Q: What does MS2 give for AgCdAlTe3 (space group Cm)?
A: The electron effective mass m* is 0.12 m_0.

Task: estimate the PET-OMat-S (machine-learned potential) result for CoNi₂In (space group P4/mmm).
Answer: frequency of the lowest Γ-point optical mode (negative values denote imaginary frequencies) 137.3 cm⁻¹

Task: estimate the r2SCAN meta-GGA result for ordered PbS₀.₅Te₀.₅ (space group C2/m).
Answer: crystallographic density D_x 7.808 g/cm³, mean nearest-neighbour distance 3.060 Å, lattice parameter a 14.75 Å, lattice parameter b 4.415 Å, lattice parameter c 7.602 Å and conventional-cell β 99.47 °

Task: estimate the vdW-DF2 result for KAgO₂ (space group C2/c).
Answer: average volume per atom 21.1 Å^3/atom